{"formula": "rock-salt nickel(II) oxide", "xc": "optB86b-vdW", "spin moment of Ni [μB]": 1.32, "expt.": "ordered moment 1.9 μB (for Ni)"}
{"formula": "inverse spinel nickel ferrite", "sg": "Imma, No. 74", "xc": "PBEsol", "spin moment of Ni [μB]": 1.32, "spin moment of Fe [μB]": 3.40, "expt.": "NiFe2O4 (Fd-3m): ordered moment 4.73 μB (for Fe, octahedral site, neutron diffraction); NiFe2O4 (inverse spinel, Fd-3m): ordered moment 2.22 μB (for Ni, octahedral B site, neutron diffraction)"}
{"formula": "Ni2ZrAl", "sg": "Fm-3m", "xc": "r2SCANh", "spin moment of Ni [μB]": 0.39}
{"formula": "perovskite potassium nickel trifluoride", "xc": "vdW-DF-cx", "spin moment of Ni [μB]": 1.51, "expt.": "ordered moment 2.2 μB (cubic, for Ni, 4.2 K)"}